Relaxed structures from a DFT study of an adatom of Au on free-standing monolayer WSi2N4

They can include metastable forms and reference structures, such as a clean host or a free molecule. Learned potentials proposed many of the starting structures, and made any amorphous part.

A slab (AuN144Si72W36, net moment 1 μB), relaxed in HSE06:
253
Lattice="17.3367 0 0 -8.6683 15.014 0 0 0 23" pbc="T T F"
N 1.445 0.834 6.744
N 4.334 0.834 6.743
N 7.223 0.834 6.742
N 10.113 0.834 6.742
N 13.003 0.834 6.742
N 15.892 0.834 6.743
N 0 3.336 6.743
N 2.889 3.336 6.743
N 5.779 3.337 6.742
N 8.668 3.337 6.742
N 11.558 3.337 6.742
N 14.447 3.337 6.742
N -1.445 5.839 6.742
N 1.445 5.839 6.742
N 4.334 5.839 6.742
N 7.223 5.839 6.742
N 10.113 5.839 6.742
N 13.002 5.839 6.742
N -2.89 8.341 6.742
N 0 8.341 6.742
N 2.889 8.341 6.742
N 5.779 8.341 6.742
N 8.668 8.341 6.742
N 11.558 8.341 6.742
N -4.334 10.844 6.742
N -1.445 10.844 6.742
N 1.445 10.844 6.742
N 4.334 10.844 6.742
N 7.224 10.844 6.742
N 10.113 10.844 6.742
N -5.779 13.346 6.743
N -2.89 13.346 6.743
N 0 13.346 6.742
N 2.889 13.346 6.742
N 5.779 13.346 6.743
N 8.668 13.346 6.743
Si 0 1.668 7.237
Si 2.889 1.668 7.237
Si 5.779 1.668 7.236
Si 8.668 1.668 7.235
Si 11.558 1.668 7.235
Si 14.447 1.668 7.236
Si -1.445 4.171 7.236
Si 1.445 4.171 7.236
Si 4.334 4.171 7.236
Si 7.224 4.171 7.235
Si 10.113 4.171 7.235
Si 13.002 4.171 7.235
Si -2.89 6.673 7.235
Si 0 6.673 7.236
Si 2.889 6.673 7.236
Si 5.779 6.673 7.235
Si 8.668 6.673 7.235
Si 11.558 6.673 7.235
Si -4.334 9.175 7.235
Si -1.445 9.175 7.236
Si 1.445 9.175 7.236
Si 4.334 9.175 7.236
Si 7.224 9.175 7.235
Si 10.113 9.175 7.235
Si -5.779 11.678 7.236
Si -2.89 11.678 7.236
Si 0 11.678 7.236
Si 2.889 11.678 7.236
Si 5.779 11.678 7.236
Si 8.668 11.678 7.236
Si -7.224 14.18 7.237
Si -4.334 14.18 7.236
Si -1.445 14.18 7.236
Si 1.445 14.18 7.236
Si 4.334 14.18 7.236
Si 7.224 14.18 7.236
N 0 1.668 8.97
N 2.889 1.668 8.97
N 5.778 1.669 8.97
N 8.668 1.668 8.969
N 11.558 1.668 8.969
N 14.448 1.669 8.97
N -1.445 4.17 8.97
N 1.445 4.171 8.97
N 4.334 4.17 8.97
N 7.223 4.171 8.969
N 10.113 4.171 8.969
N 13.002 4.171 8.969
N -2.89 6.673 8.969
N 0 6.673 8.969
N 2.889 6.673 8.969
N 5.779 6.673 8.969
N 8.668 6.673 8.969
N 11.558 6.673 8.969
N -4.334 9.175 8.969
N -1.445 9.175 8.969
N 1.445 9.175 8.969
N 4.334 9.175 8.969
N 7.224 9.175 8.969
N 10.113 9.175 8.969
N -5.779 11.678 8.97
N -2.89 11.678 8.969
N 0 11.678 8.969
N 2.889 11.678 8.969
N 5.779 11.678 8.969
N 8.669 11.678 8.97
N -7.224 14.18 8.971
N -4.335 14.18 8.97
N -1.445 14.18 8.969
N 1.445 14.18 8.969
N 4.334 14.18 8.969
N 7.224 14.18 8.97
W 0 0 10.212
W 2.89 0 10.212
W 5.779 0 10.212
W 8.668 0 10.211
W 11.558 0 10.211
W 14.447 0 10.212
W -1.445 2.503 10.212
W 1.445 2.503 10.212
W 4.334 2.503 10.213
W 7.224 2.503 10.211
W 10.113 2.503 10.211
W 13.002 2.503 10.211
W -2.89 5.005 10.211
W 0 5.005 10.211
W 2.889 5.005 10.211
W 5.779 5.005 10.211
W 8.668 5.005 10.211
W 11.558 5.005 10.211
W -4.334 7.507 10.211
W -1.445 7.507 10.211
W 1.445 7.507 10.211
W 4.334 7.507 10.211
W 7.224 7.507 10.211
W 10.113 7.507 10.211
W -5.779 10.009 10.211
W -2.89 10.009 10.211
W 0 10.01 10.211
W 2.889 10.01 10.211
W 5.779 10.009 10.211
W 8.668 10.009 10.211
W -7.224 12.512 10.213
W -4.334 12.512 10.212
W -1.445 12.512 10.211
W 1.445 12.512 10.211
W 4.334 12.512 10.211
W 7.223 12.512 10.211
N 0.002 1.667 11.456
N 2.887 1.667 11.456
N 5.78 1.669 11.454
N 8.668 1.669 11.453
N 11.557 1.669 11.453
N 14.446 1.669 11.453
N -1.445 4.171 11.453
N 1.445 4.171 11.453
N 4.335 4.171 11.453
N 7.224 4.171 11.453
N 10.113 4.171 11.453
N 13.002 4.171 11.453
N -2.89 6.673 11.453
N 0 6.673 11.453
N 2.889 6.673 11.453
N 5.779 6.673 11.453
N 8.668 6.673 11.453
N 11.558 6.673 11.453
N -4.334 9.175 11.453
N -1.445 9.175 11.453
N 1.445 9.175 11.453
N 4.334 9.175 11.453
N 7.224 9.175 11.453
N 10.113 9.175 11.453
N -5.779 11.677 11.454
N -2.89 11.678 11.453
N 0 11.678 11.453
N 2.889 11.678 11.453
N 5.779 11.678 11.453
N 8.668 11.677 11.453
N -7.224 14.183 11.456
N -4.334 14.18 11.454
N -1.445 14.18 11.453
N 1.445 14.18 11.453
N 4.334 14.18 11.453
N 7.223 14.18 11.453
Si -0.011 1.675 13.187
Si 2.901 1.675 13.187
Si 5.782 1.669 13.187
Si 8.669 1.669 13.187
Si 11.557 1.669 13.187
Si 14.444 1.669 13.187
Si -1.447 4.173 13.187
Si 1.445 4.173 13.187
Si 4.336 4.173 13.187
Si 7.224 4.171 13.187
Si 10.113 4.171 13.187
Si 13.002 4.171 13.187
Si -2.89 6.674 13.187
Si 0 6.674 13.187
Si 2.889 6.674 13.187
Si 5.779 6.674 13.187
Si 8.668 6.673 13.187
Si 11.558 6.673 13.187
Si -4.334 9.175 13.187
Si -1.445 9.175 13.187
Si 1.445 9.176 13.187
Si 4.334 9.175 13.187
Si 7.223 9.175 13.187
Si 10.113 9.174 13.187
Si -5.778 11.675 13.187
Si -2.889 11.677 13.187
Si 0 11.678 13.187
Si 2.889 11.678 13.187
Si 5.778 11.677 13.187
Si 8.667 11.675 13.187
Si -7.224 14.167 13.187
Si -4.333 14.179 13.187
Si -1.444 14.18 13.187
Si 1.445 14.18 13.187
Si 4.333 14.18 13.187
Si 7.222 14.179 13.187
N 1.445 0.834 13.683
N 4.337 0.834 13.678
N 7.225 0.834 13.68
N 10.113 0.834 13.68
N 13.001 0.834 13.68
N 15.889 0.834 13.678
N -0.001 3.339 13.678
N 2.891 3.339 13.678
N 5.78 3.337 13.68
N 8.669 3.337 13.679
N 11.557 3.337 13.679
N 14.446 3.337 13.679
N -1.445 5.84 13.68
N 1.445 5.84 13.68
N 4.335 5.84 13.68
N 7.224 5.839 13.679
N 10.113 5.839 13.679
N 13.002 5.839 13.679
N -2.889 8.341 13.68
N 0 8.342 13.68
N 2.889 8.342 13.68
N 5.779 8.341 13.68
N 8.668 8.341 13.679
N 11.558 8.341 13.679
N -4.333 10.843 13.68
N -1.445 10.843 13.68
N 1.445 10.844 13.68
N 4.334 10.843 13.68
N 7.223 10.843 13.68
N 10.113 10.843 13.679
N -5.777 13.344 13.678
N -2.889 13.346 13.68
N 0 13.346 13.68
N 2.889 13.346 13.68
N 5.778 13.346 13.68
N 8.666 13.343 13.678
Au 1.45 0.829 16.258

A slab (AuN144Si72W36, charge -1), relaxed in HSE06:
253
Lattice="17.3367 0 0 -8.6683 15.014 0 0 0 23" pbc="T T F"
N 1.455 0.828 6.604
N 4.342 0.83 6.622
N 7.23 0.831 6.625
N 10.118 0.831 6.625
N 13.007 0.83 6.622
N 15.893 0.828 6.604
N 0.006 3.339 6.604
N 2.896 3.333 6.623
N 5.785 3.333 6.626
N 8.674 3.333 6.626
N 11.563 3.333 6.626
N 14.452 3.333 6.623
N -1.439 5.837 6.622
N 1.451 5.837 6.622
N 4.34 5.836 6.626
N 7.229 5.836 6.627
N 10.119 5.836 6.627
N 13.008 5.836 6.626
N -2.884 8.338 6.625
N 0.006 8.339 6.624
N 2.895 8.338 6.625
N 5.785 8.338 6.626
N 8.674 8.338 6.627
N 11.563 8.338 6.626
N -4.328 10.84 6.625
N -1.439 10.84 6.625
N 1.45 10.84 6.625
N 4.34 10.84 6.625
N 7.229 10.84 6.626
N 10.119 10.84 6.626
N -5.772 13.341 6.622
N -2.883 13.342 6.624
N 0.006 13.342 6.625
N 2.894 13.342 6.624
N 5.783 13.341 6.622
N 8.674 13.342 6.623
Si 0.006 1.665 7.093
Si 2.893 1.664 7.125
Si 5.783 1.664 7.125
Si 8.674 1.665 7.126
Si 11.565 1.664 7.125
Si 14.455 1.664 7.125
Si -1.437 4.166 7.125
Si 1.448 4.166 7.125
Si 4.338 4.166 7.126
Si 7.228 4.167 7.126
Si 10.12 4.167 7.126
Si 13.01 4.166 7.126
Si -2.882 6.669 7.125
Si 0.006 6.669 7.124
Si 2.894 6.669 7.125
Si 5.784 6.669 7.126
Si 8.674 6.67 7.127
Si 11.564 6.669 7.126
Si -4.328 9.172 7.126
Si -1.439 9.172 7.125
Si 1.45 9.172 7.125
Si 4.34 9.172 7.126
Si 7.229 9.173 7.126
Si 10.119 9.173 7.126
Si -5.773 11.676 7.125
Si -2.884 11.675 7.125
Si 0.006 11.674 7.125
Si 2.895 11.675 7.125
Si 5.785 11.676 7.125
Si 8.674 11.677 7.126
Si -7.218 14.179 7.125
Si -4.329 14.177 7.124
Si -1.439 14.177 7.125
Si 1.451 14.177 7.125
Si 4.341 14.177 7.124
Si 7.229 14.179 7.125
N 0.006 1.665 8.812
N 2.895 1.661 8.852
N 5.784 1.665 8.855
N 8.674 1.665 8.856
N 11.564 1.665 8.855
N 14.454 1.661 8.852
N -1.436 4.169 8.852
N 1.447 4.169 8.852
N 4.34 4.167 8.856
N 7.229 4.167 8.857
N 10.119 4.167 8.857
N 13.008 4.167 8.856
N -2.883 6.669 8.855
N 0.006 6.671 8.854
N 2.895 6.669 8.855
N 5.785 6.669 8.857
N 8.674 6.67 8.857
N 11.564 6.669 8.857
N -4.328 9.172 8.856
N -1.439 9.172 8.856
N 1.45 9.172 8.856
N 4.34 9.172 8.856
N 7.229 9.172 8.857
N 10.119 9.172 8.857
N -5.774 11.675 8.855
N -2.883 11.674 8.856
N 0.006 11.674 8.856
N 2.895 11.674 8.856
N 5.785 11.675 8.855
N 8.674 11.674 8.856
N -7.215 14.179 8.852
N -4.327 14.176 8.854
N -1.439 14.176 8.856
N 1.45 14.176 8.856
N 4.339 14.176 8.854
N 7.227 14.179 8.852
W 0.006 0.027 10.09
W -1.413 2.484 10.09
W 1.425 2.484 10.09
W 4.335 2.499 10.098
W 7.228 2.499 10.098
W 10.12 2.499 10.098
W 13.013 2.499 10.098
W -2.881 4.997 10.098
W 0.006 4.999 10.096
W 2.892 4.997 10.099
W 5.783 5 10.099
W 8.674 5.001 10.1
W 11.565 5 10.099
W -4.327 7.503 10.098
W -1.439 7.502 10.098
W 1.45 7.502 10.098
W 4.339 7.503 10.098
W 7.229 7.504 10.1
W 10.119 7.504 10.1
W -5.773 10.008 10.098
W -2.884 10.006 10.099
W 0.006 10.006 10.099
W 2.895 10.006 10.099
W 5.785 10.008 10.098
W 8.674 10.008 10.099
W -7.22 12.513 10.098
W -4.329 12.509 10.098
W -1.439 12.509 10.099
W 1.451 12.509 10.099
W 4.341 12.509 10.098
W 7.232 12.513 10.098
W -5.776 15.012 10.096
W -2.885 15.011 10.098
W 0.006 15.011 10.099
W 2.896 15.011 10.098
W 5.787 15.012 10.096
N 0.006 1.665 11.272
N 2.88 1.661 11.342
N 5.784 1.665 11.339
N 8.674 1.665 11.341
N 11.564 1.665 11.339
N 14.468 1.661 11.342
N -1.428 4.156 11.342
N 1.44 4.156 11.342
N 4.338 4.166 11.341
N 7.229 4.167 11.341
N 10.119 4.167 11.341
N 13.011 4.166 11.341
N -2.884 6.669 11.339
N 0.006 6.67 11.338
N 2.895 6.669 11.339
N 5.784 6.67 11.341
N 8.674 6.67 11.342
N 11.564 6.67 11.341
N -4.328 9.172 11.341
N -1.439 9.172 11.341
N 1.45 9.172 11.341
N 4.34 9.172 11.341
N 7.229 9.173 11.341
N 10.119 9.173 11.341
N -5.773 11.675 11.339
N -2.884 11.674 11.341
N 0.006 11.674 11.341
N 2.895 11.674 11.341
N 5.785 11.675 11.339
N 8.674 11.677 11.341
N -7.222 14.191 11.342
N -4.328 14.176 11.338
N -1.439 14.177 11.341
N 1.451 14.177 11.341
N 4.339 14.176 11.338
N 7.233 14.191 11.342
Si 2.87 1.664 13.069
Si 5.778 1.663 13.071
Si 8.674 1.664 13.073
Si 11.571 1.663 13.071
Si 14.478 1.664 13.068
Si -1.426 4.146 13.069
Si 1.437 4.146 13.069
Si 4.332 4.163 13.073
Si 7.227 4.166 13.073
Si 10.121 4.166 13.073
Si 13.016 4.163 13.073
Si -2.879 6.664 13.071
Si 0.006 6.662 13.072
Si 2.89 6.664 13.071
Si 5.782 6.668 13.073
Si 8.674 6.67 13.074
Si 11.566 6.668 13.073
Si -4.328 9.172 13.073
Si -1.439 9.17 13.073
Si 1.45 9.17 13.073
Si 4.339 9.172 13.073
Si 7.229 9.175 13.073
Si 10.119 9.175 13.073
Si -5.775 11.681 13.071
Si -2.886 11.676 13.073
Si 0.006 11.674 13.073
Si 2.897 11.676 13.073
Si 5.787 11.681 13.071
Si 8.674 11.683 13.073
Si -7.23 14.199 13.069
Si -4.335 14.18 13.072
Si -1.441 14.177 13.073
Si 1.453 14.177 13.073
Si 4.347 14.18 13.072
Si 7.241 14.199 13.068
N 1.471 0.819 13.639
N 4.335 0.834 13.562
N 7.228 0.832 13.57
N 10.12 0.832 13.57
N 13.013 0.834 13.562
N 15.877 0.819 13.639
N 2.891 3.33 13.572
N 5.783 3.333 13.57
N 8.674 3.333 13.57
N 11.566 3.333 13.57
N 14.458 3.331 13.572
N 0.006 3.357 13.639
N -1.439 5.83 13.562
N 1.451 5.83 13.562
N 4.339 5.834 13.57
N 7.229 5.835 13.571
N 10.119 5.835 13.571
N 13.01 5.834 13.57
N -2.884 8.336 13.57
N 0.006 8.336 13.57
N 2.895 8.336 13.57
N 5.785 8.338 13.57
N 8.674 8.338 13.571
N 11.563 8.338 13.57
N -4.33 10.841 13.57
N -1.439 10.84 13.57
N 1.451 10.84 13.57
N 4.341 10.841 13.57
N 7.23 10.842 13.57
N 10.118 10.842 13.57
N -5.778 13.345 13.562
N -2.886 13.344 13.57
N 0.006 13.343 13.57
N 2.897 13.344 13.57
N 5.79 13.345 13.562
N 8.674 13.348 13.572
Si 0.006 1.665 14.091
Au 0.006 1.665 16.396

A slab (AuN144Si72W36, charge +1), relaxed in rev-vdW-DF2:
253
Lattice="17.4433 0 0 -8.7216 15.1063 0 0 0 23" pbc="T T F"
N 1.454 0.839 6.917
N 4.361 0.84 6.921
N 7.268 0.84 6.921
N 10.175 0.84 6.921
N 13.082 0.839 6.917
N 15.99 0.839 6.916
N 0 3.358 6.917
N 2.907 3.357 6.92
N 5.814 3.357 6.92
N 8.722 3.357 6.92
N 11.629 3.357 6.92
N 14.536 3.358 6.917
N -1.454 5.875 6.919
N 1.454 5.875 6.921
N 4.361 5.875 6.92
N 7.268 5.875 6.92
N 10.175 5.875 6.92
N 13.082 5.875 6.921
N -2.907 8.392 6.92
N 0 8.392 6.92
N 2.908 8.392 6.921
N 5.815 8.392 6.92
N 8.721 8.392 6.92
N 11.628 8.392 6.921
N -4.361 10.91 6.92
N -1.454 10.91 6.919
N 1.454 10.91 6.92
N 4.361 10.91 6.921
N 7.268 10.91 6.92
N 10.175 10.91 6.921
N -5.814 13.428 6.919
N -2.907 13.428 6.92
N 0 13.428 6.92
N 2.907 13.428 6.919
N 5.814 13.427 6.917
N 8.722 13.427 6.917
Si 0.001 1.679 7.404
Si 2.908 1.679 7.408
Si 5.815 1.679 7.41
Si 8.721 1.679 7.41
Si 11.628 1.679 7.408
Si 14.535 1.679 7.404
Si -1.454 4.197 7.405
Si 1.454 4.197 7.408
Si 4.361 4.197 7.41
Si 7.268 4.197 7.41
Si 10.175 4.197 7.41
Si 13.082 4.197 7.408
Si -2.907 6.715 7.409
Si 0 6.715 7.409
Si 2.908 6.714 7.41
Si 5.815 6.714 7.41
Si 8.721 6.714 7.41
Si 11.628 6.714 7.41
Si -4.361 9.232 7.41
Si -1.454 9.232 7.409
Si 1.454 9.232 7.41
Si 4.361 9.231 7.41
Si 7.268 9.231 7.41
Si 10.175 9.231 7.41
Si -5.814 11.749 7.409
Si -2.907 11.749 7.409
Si 0 11.749 7.409
Si 2.907 11.749 7.409
Si 5.814 11.749 7.408
Si 8.722 11.749 7.408
Si -7.267 14.267 7.405
Si -4.36 14.267 7.409
Si -1.454 14.267 7.41
Si 1.453 14.267 7.409
Si 4.36 14.267 7.405
Si 7.268 14.267 7.404
N 0.001 1.679 9.152
N 2.906 1.68 9.157
N 5.814 1.679 9.158
N 8.722 1.679 9.158
N 11.63 1.68 9.157
N 14.535 1.679 9.152
N -1.454 4.198 9.154
N 1.454 4.194 9.157
N 4.36 4.196 9.158
N 7.268 4.196 9.158
N 10.176 4.196 9.158
N 13.082 4.194 9.157
N -2.907 6.714 9.157
N 0 6.714 9.157
N 2.907 6.713 9.158
N 5.814 6.714 9.158
N 8.722 6.714 9.158
N 11.629 6.713 9.158
N -4.361 9.232 9.157
N -1.454 9.232 9.156
N 1.454 9.232 9.157
N 4.361 9.232 9.158
N 7.268 9.232 9.158
N 10.175 9.232 9.158
N -5.815 11.75 9.157
N -2.907 11.749 9.156
N 0 11.749 9.156
N 2.908 11.75 9.157
N 5.816 11.75 9.157
N 8.72 11.75 9.157
N -7.267 14.267 9.154
N -4.361 14.267 9.157
N -1.454 14.267 9.157
N 1.454 14.267 9.157
N 4.36 14.267 9.154
N 7.268 14.266 9.152
W 0 0 10.401
W 2.907 -0.001 10.407
W 5.815 0 10.408
W 8.721 0 10.408
W 11.629 -0.001 10.407
W 14.536 0 10.401
W -1.454 2.518 10.401
W 1.454 2.518 10.41
W 4.361 2.518 10.409
W 7.268 2.518 10.409
W 10.175 2.518 10.409
W 13.082 2.518 10.41
W -2.907 5.036 10.407
W -0.001 5.036 10.407
W 2.907 5.035 10.409
W 5.814 5.036 10.409
W 8.722 5.036 10.409
W 11.629 5.035 10.409
W -4.361 7.554 10.408
W -1.454 7.553 10.408
W 1.454 7.554 10.408
W 4.361 7.553 10.409
W 7.268 7.553 10.409
W 10.175 7.553 10.409
W -5.814 10.071 10.408
W -2.907 10.071 10.408
W 0 10.071 10.408
W 2.907 10.071 10.408
W 5.815 10.071 10.409
W 8.722 10.071 10.409
W -7.267 12.589 10.407
W -4.361 12.589 10.408
W -1.454 12.588 10.408
W 1.453 12.589 10.408
W 4.36 12.589 10.407
W 7.268 12.589 10.41
N -0.016 1.669 11.659
N 2.906 1.677 11.66
N 5.814 1.678 11.66
N 8.722 1.678 11.66
N 11.63 1.677 11.66
N 14.552 1.669 11.659
N -1.454 4.194 11.658
N 1.452 4.196 11.66
N 4.36 4.196 11.661
N 7.268 4.196 11.661
N 10.176 4.196 11.661
N 13.084 4.195 11.66
N -2.907 6.713 11.66
N 0 6.713 11.66
N 2.907 6.714 11.66
N 5.814 6.714 11.661
N 8.722 6.714 11.661
N 11.629 6.714 11.66
N -4.361 9.232 11.66
N -1.454 9.232 11.66
N 1.454 9.232 11.66
N 4.361 9.232 11.66
N 7.268 9.232 11.661
N 10.175 9.232 11.66
N -5.815 11.75 11.66
N -2.907 11.749 11.66
N 0 11.749 11.66
N 2.908 11.75 11.66
N 5.814 11.751 11.66
N 8.722 11.751 11.66
N -7.27 14.269 11.658
N -4.362 14.267 11.66
N -1.454 14.267 11.66
N 1.454 14.267 11.66
N 4.363 14.268 11.658
N 7.268 14.286 11.659
Si 0.039 1.701 13.387
Si 2.919 1.681 13.405
Si 5.817 1.679 13.406
Si 8.719 1.679 13.406
Si 11.617 1.681 13.405
Si 14.497 1.701 13.387
Si -1.454 4.203 13.399
Si 1.462 4.205 13.405
Si 4.365 4.198 13.406
Si 7.268 4.197 13.406
Si 10.172 4.198 13.406
Si 13.074 4.205 13.405
Si -2.908 6.717 13.405
Si 0.001 6.717 13.405
Si 2.909 6.716 13.406
Si 5.815 6.714 13.406
Si 8.721 6.714 13.406
Si 11.627 6.716 13.406
Si -4.36 9.232 13.406
Si -1.454 9.233 13.405
Si 1.453 9.232 13.406
Si 4.36 9.229 13.406
Si 7.268 9.228 13.406
Si 10.176 9.229 13.406
Si -5.812 11.747 13.405
Si -2.906 11.749 13.405
Si -0.001 11.749 13.405
Si 2.905 11.747 13.405
Si 5.811 11.738 13.405
Si 8.725 11.738 13.405
Si 7.268 14.222 13.387
Si -7.262 14.264 13.399
Si -4.358 14.266 13.405
Si -1.454 14.267 13.406
Si 1.451 14.266 13.405
Si 4.355 14.264 13.399
N 1.458 0.839 13.9
N 4.364 0.839 13.9
N 7.268 0.839 13.899
N 10.173 0.839 13.9
N 13.078 0.839 13.9
N 15.99 0.839 13.924
N 0.002 3.361 13.9
N 2.909 3.358 13.9
N 5.815 3.357 13.899
N 8.721 3.357 13.899
N 11.627 3.358 13.9
N 14.534 3.361 13.9
N -1.454 5.875 13.898
N 1.454 5.877 13.9
N 4.361 5.875 13.899
N 7.268 5.875 13.899
N 10.175 5.875 13.899
N 13.082 5.877 13.9
N -2.907 8.393 13.899
N 0 8.393 13.899
N 2.907 8.393 13.899
N 5.814 8.392 13.899
N 8.722 8.392 13.899
N 11.629 8.393 13.899
N -4.36 10.91 13.899
N -1.454 10.91 13.899
N 1.453 10.91 13.899
N 4.359 10.908 13.9
N 7.268 10.909 13.9
N 10.177 10.908 13.9
N -5.815 13.428 13.898
N -2.907 13.428 13.899
N 0 13.428 13.899
N 2.907 13.428 13.898
N 5.812 13.424 13.9
N 8.724 13.424 13.9
Au 15.99 0.84 16.084

A slab (AuN144Si72W36, net moment 1 μB), relaxed in r2SCAN+rVV10:
253
Lattice="17.354 0 0 -8.677 15.029 0 0 0 23" pbc="T T F"
N 1.446 0.835 6.874
N 4.338 0.835 6.873
N 7.231 0.835 6.873
N 10.123 0.835 6.872
N 13.016 0.835 6.873
N 15.908 0.835 6.873
N 0 3.34 6.873
N 2.892 3.34 6.873
N 5.785 3.34 6.872
N 8.677 3.34 6.872
N 11.569 3.34 6.872
N 14.462 3.34 6.872
N -1.446 5.844 6.873
N 1.446 5.844 6.873
N 4.338 5.844 6.873
N 7.231 5.845 6.872
N 10.123 5.845 6.871
N 13.016 5.845 6.872
N -2.892 8.35 6.872
N 0 8.349 6.872
N 2.892 8.349 6.872
N 5.785 8.35 6.872
N 8.677 8.35 6.872
N 11.569 8.35 6.872
N -4.339 10.855 6.873
N -1.446 10.854 6.872
N 1.446 10.854 6.872
N 4.339 10.854 6.872
N 7.231 10.855 6.873
N 10.123 10.855 6.872
N -5.785 13.359 6.873
N -2.893 13.359 6.873
N 0 13.359 6.872
N 2.892 13.359 6.872
N 5.785 13.359 6.873
N 8.677 13.359 6.873
Si 0 1.67 7.367
Si 2.892 1.67 7.367
Si 5.785 1.67 7.366
Si 8.677 1.67 7.365
Si 11.569 1.67 7.365
Si 14.462 1.67 7.366
Si -1.446 4.175 7.366
Si 1.446 4.175 7.366
Si 4.339 4.175 7.366
Si 7.231 4.175 7.365
Si 10.123 4.175 7.365
Si 13.015 4.175 7.365
Si -2.892 6.68 7.365
Si 0 6.68 7.366
Si 2.892 6.68 7.366
Si 5.785 6.68 7.365
Si 8.677 6.68 7.365
Si 11.569 6.68 7.365
Si -4.339 9.184 7.365
Si -1.446 9.184 7.365
Si 1.446 9.184 7.366
Si 4.339 9.184 7.365
Si 7.231 9.184 7.365
Si 10.123 9.184 7.365
Si -5.785 11.689 7.366
Si -2.892 11.689 7.366
Si 0 11.689 7.366
Si 2.892 11.689 7.366
Si 5.785 11.689 7.366
Si 8.677 11.689 7.366
Si -7.231 14.194 7.367
Si -4.339 14.194 7.366
Si -1.446 14.194 7.366
Si 1.446 14.194 7.365
Si 4.339 14.194 7.366
Si 7.231 14.194 7.366
N 0 1.67 9.101
N 2.892 1.67 9.101
N 5.784 1.67 9.1
N 8.677 1.67 9.099
N 11.569 1.67 9.099
N 14.462 1.67 9.1
N -1.446 4.174 9.1
N 1.446 4.175 9.1
N 4.339 4.174 9.1
N 7.231 4.175 9.099
N 10.123 4.175 9.099
N 13.015 4.175 9.099
N -2.892 6.68 9.099
N 0 6.679 9.1
N 2.892 6.679 9.1
N 5.785 6.68 9.099
N 8.677 6.68 9.099
N 11.569 6.68 9.099
N -4.338 9.184 9.099
N -1.446 9.184 9.099
N 1.446 9.184 9.1
N 4.338 9.184 9.099
N 7.231 9.184 9.099
N 10.123 9.184 9.099
N -5.785 11.689 9.1
N -2.892 11.689 9.1
N 0 11.689 9.1
N 2.892 11.689 9.1
N 5.785 11.689 9.1
N 8.677 11.689 9.1
N -7.231 14.194 9.101
N -4.339 14.194 9.1
N -1.446 14.194 9.1
N 1.446 14.194 9.099
N 4.339 14.194 9.1
N 7.231 14.194 9.1
W 7.231 2.505 10.35
W 10.123 2.505 10.35
W 13.015 2.505 10.35
W -2.893 5.01 10.35
W 5.785 5.01 10.35
W 8.677 5.01 10.349
W 11.569 5.01 10.349
W -4.339 7.514 10.35
W 7.231 7.514 10.35
W 10.123 7.514 10.349
W -5.785 10.019 10.35
W 8.677 10.019 10.35
W -0.001 0 10.351
W 2.893 0 10.351
W 5.785 0 10.351
W 8.677 0 10.35
W 11.569 0 10.35
W 14.461 0 10.351
W -1.447 2.505 10.351
W 1.446 2.506 10.351
W 4.339 2.505 10.351
W 0 5.01 10.351
W 2.893 5.01 10.351
W -1.446 7.515 10.35
W 1.446 7.515 10.35
W 4.339 7.515 10.35
W -2.892 10.019 10.35
W 0 10.019 10.35
W 2.892 10.019 10.35
W 5.785 10.019 10.35
W -7.231 12.524 10.351
W -4.338 12.524 10.351
W -1.446 12.524 10.35
W 1.446 12.524 10.35
W 4.338 12.524 10.35
W 7.231 12.524 10.351
N 0.003 1.668 11.604
N 2.89 1.668 11.604
N 5.786 1.67 11.601
N 8.677 1.67 11.6
N 11.569 1.67 11.6
N 14.46 1.67 11.601
N -1.447 4.176 11.601
N 1.446 4.175 11.601
N 4.34 4.176 11.601
N 7.232 4.175 11.6
N 10.123 4.175 11.6
N 13.015 4.175 11.6
N -2.893 6.68 11.6
N 0 6.68 11.601
N 2.893 6.68 11.601
N 5.785 6.68 11.6
N 8.677 6.679 11.6
N 11.569 6.679 11.6
N -4.339 9.184 11.6
N -1.446 9.184 11.601
N 1.446 9.184 11.601
N 4.339 9.184 11.601
N 7.231 9.184 11.6
N 10.123 9.184 11.6
N -5.784 11.688 11.601
N -2.892 11.689 11.601
N 0 11.689 11.601
N 2.892 11.689 11.601
N 5.785 11.689 11.601
N 8.677 11.688 11.601
N -7.231 14.197 11.603
N -4.338 14.194 11.601
N -1.446 14.194 11.601
N 1.446 14.194 11.601
N 4.338 14.194 11.601
N 7.23 14.194 11.601
Si -0.021 1.682 13.334
Si 2.913 1.682 13.334
Si 5.79 1.671 13.335
Si 8.678 1.67 13.335
Si 11.568 1.67 13.335
Si 14.456 1.671 13.335
Si -1.45 4.179 13.335
Si 1.446 4.178 13.336
Si 4.342 4.179 13.336
Si 7.232 4.176 13.335
Si 10.123 4.175 13.334
Si 13.014 4.176 13.335
Si -2.893 6.681 13.335
Si 0 6.681 13.336
Si 2.893 6.681 13.336
Si 5.786 6.681 13.335
Si 8.677 6.679 13.334
Si 11.569 6.679 13.334
Si -4.338 9.183 13.335
Si -1.446 9.185 13.335
Si 1.446 9.185 13.335
Si 4.338 9.185 13.335
Si 7.23 9.183 13.335
Si 10.123 9.183 13.335
Si -5.783 11.684 13.336
Si -2.891 11.689 13.336
Si 0 11.689 13.335
Si 2.892 11.689 13.335
Si 5.784 11.689 13.336
Si 8.675 11.684 13.336
Si -7.231 14.17 13.334
Si -4.336 14.193 13.336
Si -1.445 14.194 13.336
Si 1.446 14.194 13.335
Si 4.337 14.194 13.336
Si 7.228 14.193 13.336
N 1.446 0.835 13.814
N 4.344 0.835 13.825
N 7.233 0.835 13.828
N 10.123 0.835 13.827
N 13.013 0.835 13.828
N 15.902 0.835 13.825
N -0.003 3.345 13.825
N 2.895 3.345 13.825
N 5.786 3.341 13.827
N 8.678 3.34 13.827
N 11.569 3.34 13.827
N 14.46 3.341 13.827
N -1.447 5.847 13.828
N 1.446 5.846 13.828
N 4.339 5.847 13.828
N 7.231 5.845 13.827
N 10.123 5.845 13.827
N 13.015 5.845 13.827
N -2.892 8.35 13.827
N 5.784 8.35 13.827
N 8.677 8.349 13.827
N 11.57 8.349 13.827
N 0 8.35 13.828
N 2.892 8.35 13.828
N -4.337 10.852 13.828
N -1.446 10.854 13.828
N 1.446 10.854 13.828
N 4.338 10.854 13.828
N 7.229 10.852 13.828
N 10.123 10.852 13.827
N -5.781 13.354 13.825
N -2.891 13.358 13.828
N 0 13.359 13.828
N 2.892 13.359 13.828
N 5.783 13.358 13.828
N 8.674 13.354 13.825
Au 1.448 0.838 16.129
